Calculated properties

When the band of the rock of SiH2 bonded to Cl and Ge (one mode per cell) at the reacting site after the step SiH2Cl2(g) → SiH2Cl* + Cl* (at two bonded surface atoms (bare Si and bare Ge)) on H/Si(110) (H-capped everywhere but the reacting site) (lateral cell size 1.3 nm²) is calculated with r2SCAN+rVV10 (remark: not checked against measurements; the product may have lower forms), the IR intensity per cell with the field normal to the surface is 1.0 km/mol.
When the loss of one F atom from adsorbed RuOF₄ to the Ru(0001) surface, leaving RuOF₃* and F*, at a NH precoverage of 7.9 per nm² (simulation cell of 1.02 nm² in the surface plane) is calculated with harmonic transition-state theory on rev-vdW-DF2 (remark: this method missed its lab check on clean surfaces' barriers; the layer rearranges into a higher form than its reference, and a lower one may exist; the barrier may be too high, as the path starts above the reactants' lowest state; may be too fast, as any rise to the separated fragments isn't counted), the log₁₀ of the forward rate constant kf (s⁻¹) at 200 °C is 4.8, the log₁₀ of the forward rate constant kf (s⁻¹) at 300 °C is 6.3 and the log₁₀ of the forward rate constant kf (s⁻¹) at 400 °C is 7.4.
When zinc blende ZnO doped with Hf on 4.17% of cation sites, charge-compensated by cation vacancies on 4.17% of cation sites (zero pressure, one Zn₄₄Hf₂O₄₈ SQS) is calculated with HSE06 on r2SCAN+rVV10 geometries (remark: not checked against measurements), the valence band top measured from that of the wurtzite phase, using anion alignment is -0.01 eV and the conduction band minimum relative to that of the wurtzite phase, anion-aligned is -0.12 eV.
We ran LAK on r2SCAN geometries on an In atom (bonded to 5 O at 2.07 to 2.20 Å) in amorphous indium zinc oxide with an atomic In:Zn ratio of 5:1 (defect-free quenched configuration #5) (remark: such values missed their lab check, which had only other elements; a learned potential made the glass) and found that its ¹¹⁵In C_Q is 120 MHz.
We ran HSE06 on Ag on Ga's site in beta-Ga2O3 (space group C2/m) (charge -1, spin 1/2, on the Ga site with 6 O at a mean 2.00 Å, about C1 symmetry, nucleus: O with 2 Ga at 1.81 to 1.90 Å and 1 Ag at 2.15 Å, 2.15 Å from the atom with the most spin) and found that its ¹⁷O isotropic hyperfine coupling constant is -46.3 MHz, its anisotropic ¹⁷O hyperfine coupling constant b (A∥ = a + 2b) is -20.8 MHz, its ¹⁷O CQ is 4.77 MHz, its asymmetry of the EFG tensor is 0.64, its local spin population from Voronoi analysis is 0.120 electrons and its local s-channel spin population (PAW-sphere projection) is 0.006 electrons.
When the Hᵢ–v_O pair in ordered Hf₀.₅Zr₀.₅O₂ (space group Pc) (O site, CN = 1 Hf + 2 Zr, ⟨d⟩ = 2.11 Å, M = 1 μB (q = -2) and 0 μB (q = -3)) is calculated with HSE06 (remark: the host also self-traps holes; such energies were too low in their lab check), the vertical optical emission energy, defect to valence band, charge -3 before capture is 4.37 eV.
When gaseous OsO3F (name: fluorotrioxoosmium) is calculated with G0W0@ωB97X-D3(BJ)//ωB97X-D3(BJ) (remark: not checked against measurements), the ionisation energy of occupied level 13, counted from the highest, degenerate levels grouped is 17.8 eV, the ionisation energy of occupied level 14, counted from the highest, degenerate levels grouped is 17.9 eV, the ionisation energy of occupied level 15, counted from the highest, degenerate levels grouped is 29.6 eV, the ionisation energy of occupied level 16, counted from the highest, degenerate levels grouped is 30.8 eV and the ionisation energy of occupied level 17, counted from the highest, degenerate levels grouped is 37.1 eV.
When in-plane diffusion of Mg in the Σ = 7 (321)[-111] symmetric tilt grain boundary of Al (fcc) is calculated with RPBE (remark: the same calculation in r2SCAN missed its lab check), the solute segregation energy from the preferred site in bulk aluminum (negative for binding) is -0.33 eV.
When B1-phase AlN with B occupying 4.17% and La occupying 4.17% of cation sites (zero pressure, one Al₄₄B₂La₂N₄₈ SQS) is calculated with r2SCAN+rVV10, the volume/cation is 17.56 Å³.
When an I atom (bonded to 3 La of the surface) of reacted SiH2I2 (split into H2ISi (on La and O) and I (on La)) on pristine (0001) facet of hexagonal-phase La₂O₃ (coverage = 0.83/nm2) is calculated with r2SCAN on r2SCAN+rVV10 geometries (remark: other products may be lower; a little less sure, as it converged slowly), the I Bader charge (core-hole state, incl. hole charge) is 0.04 e and the ΔN_Bader of the adsorbate (core-hole state minus ground state, overestimates charge transfer) is 0.19.
We ran DD-PBE0 on HSE06 geometries on the F_O–F_O pair in theta-Al₂O₃ (charge -1, spin 1/2, on the O site with 3 Al at a mean 1.83 Å and the O site with 3 Al at a mean 1.79 Å, about C1 symmetry, nucleus: Al with 2 O at 1.83 to 1.87 Å, 1 F at 1.98 Å and 1 Al at 2.46 Å, with the most spin) (remark: the isotropic part lacks core polarization) and found that its ²⁷Al Fermi contact coupling A_iso is 31.7 MHz and its ²⁷Al anisotropic hyperfine constant b (A∥ = a + 2b) is 32.8 MHz.
We ran r2SCAN-D4//ωB97X-D3(BJ) on gaseous ScPhCl2 (name: dichloro(phenyl)scandium) (remark: not checked against measurements) and found that its adiabatic ionization energy (rearranged cation) is 7.87 eV, its electron affinity (vertical) is 1.01 eV, its adiabatic electron affinity (AEA) for forming the rearranged anion is 1.44 eV and its vertical detachment energy of the rearranged anion is 1.73 eV.
We ran r2SCAN+rVV10 on r2SCAN geometries on a single interstitial Ni atom in a-La₂O₃ (cell average, taking the minimum-energy configuration from each cell) (remark: not checked against measurements; a learned potential made the glass; charge or spin leaves the guest in some cells) and found that its E(1+/0) - E_VBM is 2.46 eV.
We ran rev-vdW-DF2 with HSE06 band edges on a Pt_As center in monoclinic As₂Se₃ (Wyckoff 4e, CN = 3 (Se), ⟨d⟩ = 2.42 Å, μ = μ(pure element) for each species) (remark: not checked against measurements) and found that its formation energy with the Fermi level at midgap is 1.01 eV and its preferred defect charge q with the electron chemical potential at mid-gap is 0.00 e.
When a Zr_Mg center in rock-salt MgO (charge +1, spin 1/2, about D4h symmetry, nucleus: O with 5 Mg at 2.06 to 2.14 Å and 1 Zr at 2.18 Å, 2.18 Å from the atom with the most spin, mean of 4 alike) is calculated with DD-PBE0 on HSE06 geometries, the ¹⁷O isotropic hyperfine coupling constant is -1.13 MHz, the anisotropic ¹⁷O hyperfine coupling constant b (A∥ = a + 2b) is -6.83 MHz, the ¹⁷O CQ is -0.86 MHz and the local spin population from Voronoi analysis is 0.059 electrons.
We ran r2SCAN on Al on Ge's site next to N on O's site in rutile GeO2 (space group P42/mnm) (in its lowest form at each charge) (remark: depends on the cell's size; not checked against measurements) and found that its lowest principal elastic dipole moment at charge +4 and EF = Ev (positive sign: defect expands the lattice) is 15.3 eV, its middle principal elastic dipole moment at charge +4, Fermi level at VBM (sign convention: positive expands the crystal) is 20.6 eV and its most positive principal value of the elastic dipole tensor for charge state +4, Fermi level pinned at the VBM (positive for an expansive defect) is 32.9 eV.
When a C atom (bonded to 3 H and O; one of 3 alike) of intact adsorbed SiPh(OMe)3 on bare Mo(110) surface (coverage = 0.65/nm2) is calculated with PBEsol ΔSCF on r2SCAN+rVV10 geometries (remark: its lab check passed, but had no case like this), the C 1s binding energy (referenced to the Fermi level, calibrated to one measured line) is 286.55 eV.
When a Ru_Mg center in tetragonal ordered Mg₀.₅Zn₀.₅Se (space group P-4m2) (alloy with an ordered atomic arrangement) is calculated with DD-RSH-CAM, the spectral width of the emission at T = 300 K (e⁻ capture, initial q = +1) is 0.30 eV.
When the etch step (*Ge)SiI3 → *GeI + SiI2(g) (SiI2 leaving) on Ge(111):H (1 H per top Ge) (periodic slab with a lateral area of 1.25 nm²) is calculated with HSE06-D3(BJ)//r2SCAN+rVV10 (remark: its k-points omit Γ, so the gap may be too wide), the calculated pre-reaction bandgap of the thin slab with surface states is 1.82 eV, the vacuum-aligned HOMO level of the starting slab is -5.10 eV, the energy of the lowest unoccupied state of the initial slab, referenced to vacuum is -3.28 eV, the calculated electronic band gap of the thin slab model at the end of the step, including surface states, with any evolved gas removed is 1.82 eV, the highest occupied eigenvalue of the reacted slab, referenced to the vacuum level, with no gas-phase products present is -5.13 eV and the slab LUMO energy vs. vacuum after reaction, with any gas-phase product removed is -3.31 eV.
We ran r2SCAN on an O vacancy with 2 N in place of 2 O beside it near the interface of orthorhombic Hf0.5Zr0.5O2(100) on amorphous SiO2 (offset 0.3 Å from interface no. 1 toward the interior of the orthorhombic Hf₀.₅Zr₀.₅O₂) (remark: one site in one model; a metastable level in HSE06; includes a wider rearrangement of the stack; the same calculation in HSE06 missed its lab check) and found that its ε(+3/+2) − E_VBM (orthorhombic Hf₀.₅Zr₀.₅O₂) is 1.17 eV.
When fcc Cu Σ9 (221)[1-10] symmetrical tilt grain boundary with Y impurity (ground-state solute position, one solute per 0.77 nm² of boundary) is calculated with r2SCAN, the solute-to-nearest-Cu distance for the Y solute is 2.77 Å, the Bader charge of solute Y is 1.68 e and the site volume of the Y solute from Voronoi tessellation is 16.2 Å³.
We ran HSE06 on substitutional Ga on the As site near the interface of HfO₂ on GaAs(110) (1.1 Å into the GaAs from interface 1, the upper (110) face of GaAs against HfO₂, site bonded to 3 Ga + 1 Hf) (remark: one site in one model; not converged with the cell's size; this method missed its lab check) and found that its effective correlation energy U_eff at charge state 0 is 1.19 eV and its effective correlation energy U_eff at charge state -1 is 0.05 eV.
We ran HSE06 on an O vacancy near the interface of SiO₂ on Si₀.₇₅Ge₀.₂₅(110) strained to Si (depth 2.6 Å in a-SiO₂ from interface 2, 2-fold Si-coordinated site, EF = EV(Si₀.₇₅Ge₀.₂₅), O₂ molecule as reference) (remark: one site in one model; the carrier is trapped on other atoms nearby; its rebonding leaves an atom further out short of a bond; not checked against measurements) and found that its defect formation energy in charge state +1 is 6.34 eV.
When the reaction SiH4 → SiH3* + H* (dissociative adsorption) on bare Ta(110) (1.23 nm² cell) is calculated with r2SCAN+rVV10 (remark: not checked against measurements; other bonds change too), the reaction energy relative to the separated reactants is -4.36 eV.